Crystal	System	Theory	Remark	Shortest Cl–W bond length to the surface [Å]	Longest adsorbate–surface Cl–W bond [Å]	Vertical distance above the highest heavy atom of the adsorbate-free surface [Å]
adsorbate-free W(110)	Cl atom (bonded to 3 W of the surface) of reacted HCl (split into Cl (on W) and H (on W)), θ = 0.88 nm⁻²	r2SCAN+rVV10	other products may be lower	2.48	2.59	1.9